First-principles data

| Compound | Case | Method | Remark | Energy relative to AbC AcA stacking [meV per unit cell] | Interlayer distance between facing atomic planes [angstrom] | Potential step (top vacuum minus bottom vacuum) [mV] | Rigid-layer shear mode frequency [cm-1] | Interlayer breathing mode frequency in the rigid-layer approximation [cm-1] | Bottom-to-top interlayer electron transfer Δn [×10¹² cm⁻²] |
|---|---|---|---|---|---|---|---|---|---|
| antiparallel bilayer of H-WTe2 on ZrS2 in AbC BaB stacking | sites lettered from the bottom, anions in capitals, strained to a common lattice | r2SCAN+rVV10 | not checked against measurements; rough, as the gap is nearly or fully closed | 28.69 | 3.381 | 442.9 | 10.7 | 29.8 | -12.96 |